Calculated properties

SrSi6N8(010)/Si2N2O(110) heterostructure by r²SCAN+rVV10 with HSE06 band edges → barrier height for holes going from SrSi6N8 to Si2N2O 0.64 eV, barrier height for electrons going from Si2N2O to SrSi6N8 -1.57 eV
Si-terminated X1 oxyorthosilicate-type La2SiO5(010) with a Na(110) overlayer by r²SCAN+rVV10 (remark: this method failed a lab check: a work of adhesion's change between two substrates) → separation work 0.56 J m-2, work of adhesion (capped at twice the metal surface energy) 0.53 J m-2, Young's contact angle 0 °
C2/m Sc2Si2O7(110) on P42/mnm GeO2(100) by r²SCAN+rVV10 → ideal work of separation (W_sep) 0.47 J m-2, shortest interatomic distance across the interface 1.95 Å, interface dipole -0.95 eV
NbIr(110) grown on Ni2B(101) by r²SCAN+rVV10 → ideal work of separation (W_sep) 5.05 J m-2, shortest interatomic distance across the interface 2.12 Å, ΔΦ (NbIr relative to Ni2B) -0.32 eV
CaZrO3(010) grown on Pd(100) by r²SCAN+rVV10 (remark: this method missed its lab check) → out-of-plane electronic dielectric constant of the film 4.23
MnAs(10-10) grown on Au(111) by r²SCAN+rVV10 → ideal work of separation (W_sep) 1.59 J m-2, shortest interatomic distance across the interface 2.46 Å, ΔΦ (MnAs relative to Au) -0.38 eV
NbGa3(101) grown on hexagonal C(0001) by r²SCAN+rVV10 → ideal work of separation (W_sep) 0.37 J m-2, shortest interatomic distance across the interface 3.23 Å, ΔΦ (NbGa3 relative to C) -0.05 eV
ζ-Fe2N-type V2C(111) with a CuAu(101) overlayer by r²SCAN+rVV10 → separation work 2.80 J m-2, work of adhesion (capped at twice the metal surface energy) 2.80 J m-2, Young's contact angle 7 °, interfacial spacing d 1.66 Å
ilmenite-type MgTiO3(0001) with a Ni(001) overlayer by r²SCAN+rVV10 → interfacial spacing d 2.05 Å
Sc2Se3(001) grown on GaSb(110) by r²SCAN+rVV10 → ideal work of separation (W_sep) 0.35 J m-2, shortest interatomic distance across the interface 2.58 Å, interface dipole -0.31 eV
film of TiIr3(110) on ScVO4(101) by r²SCAN+rVV10 with HSE06 band edges (remark: this method failed a lab check: a barrier's change between two metals on one substrate) → electron barrier height 0.38 eV, hole barrier height 3.76 eV
Zn0.0625Cd0.9375Se/AlSb on GaSb(110) by HSE06+SOC → barrier height for holes going from Zn0.0625Cd0.9375Se to AlSb -1.240 eV, calculated band gap of Zn0.0625Cd0.9375Se 1.394 eV, calculated band gap of AlSb 1.433 eV
InGaO3(10-12)/YN(100) heterostructure by r²SCAN+rVV10 with HSE06 band edges → barrier height for holes going from InGaO3 to YN -2.14 eV, barrier height for electrons going from YN to InGaO3 0.09 eV
β-Al1.25In0.5Ga0.25O3/β-Al0.5Ga1.5O3 on β-Ga2O3(−201) by a dielectric-dependent hybrid+SOC → barrier height for electrons going from β-Al1.25In0.5Ga0.25O3 to β-Al0.5Ga1.5O3 -0.289 eV, calculated band gap of β-Al1.25In0.5Ga0.25O3 5.586 eV, calculated band gap of β-Al0.5Ga1.5O3 5.409 eV
NbPd3 in contact with GaAs(001) by r²SCAN with HSE06 band edges (remark: this method failed its lab check) → electron barrier height 0.59 eV, hole barrier height 0.64 eV
film of Mo2N(001) on SrTiN2(001) by r²SCAN+rVV10 with HSE06 band edges (remark: this method failed a lab check: a barrier's change between two metals on one substrate) → electron barrier height 0.12 eV, hole barrier height 1.80 eV